Computed values

At the r2SCAN+rVV10 level, the point defect C_Te in ordered Mg₀.₇₅Cd₀.₂₅Te (space group P4̄3m, cubic) (ordered alloy) (remark: this charge state isn't settled) shows a nearest-neighbour distance dNN of C (neighbour: Te), charge +2 of 2.07 Å, a displacement of C from the lattice site in charge state +2 of 1.20 Å, a nearest-neighbour distance dNN of C (neighbour: Te), charge +1 of 2.18 Å, a displacement of C from the lattice site in charge state +1 of 1.33 Å, a nearest-neighbour distance dNN of C (neighbour: Mg), charge 0 of 2.29 Å and a displacement of C from the lattice site in charge state 0 of 0.06 Å.
At the RPBE on r2SCAN geometries level, W-site Nb in amorphous WSi₂ (site-averaged) (remark: not checked against measurements; a learned potential made the glass) shows an E_f of the substitutional defect relative to bulk Nb and bulk W of -0.59 eV.
At the RPBE on r2SCAN geometries level, one impact of a neutral 25 eV Ne atom on Si(100)-(2×1):F with one F per dimer Si atom (along the normal, straight-in line passing 1.31 Å from Si (z = −2.5 Å) and 0.63 Å from Si (z = −3.9 Å), z from the top, slab at 0 K, when the projectile feels its largest force) (remark: not checked against measurements; one trajectory, not a mean) shows a potential energy relative to the slab at rest and the projectile at infinity of 14.81 eV.
At the ωB97M-V/SMD//B3LYP-D4 level, the third intermediate in the aqueous cleavage of the Ge-O bond of Ge(OH)3-OSiH3 (a cluster model of SiGe's oxide) by acid hydrolysis with H3O⁺ (4 further explicit waters, etchant at 1 mol/L, associative path; at this point: adduct) shows a Wiberg bond index of the Ge–O bond to the leaving group of 0.29, an intrinsic atomic orbital partial charge on the central germanium atom of 1.75 e and an IAO partial charge of the leaving oxygen atom of -0.85 e.